Computed values

Q: What does r²SCAN give for InScY2N4 [P4mm]?
A: The volume is 13.5 Å³ per atom.

Task: estimate the PET-OMAD-S (machine-learned potential) result for spinel Ga2ZnO4 [Fd-3m].
Answer: volume 10.4 Å³ per atom

Q: What does HSE give for PbSn5Si4Ge2 [P1]?
A: The volume is 27.8 Å³ per atom.

Task: estimate the PET-MAD-S 1.6 (machine-learned potential) result for W5Ti3 [Im-3m].
Answer: volume 16.0 Å³ per atom